Calculated properties

HSE06//r2SCAN+rVV10 gives the reaction I(g) → I(surface) on initially bare Ge(100), with buckled dimers (p(2×2)), after adsorbing 4.7 I per nm² (1.28 nm² cell) (remark: r2SCAN+rVV10 missed its lab check on metals) a mean energy change of the reaction on going from zero to this coverage of -2.44 eV.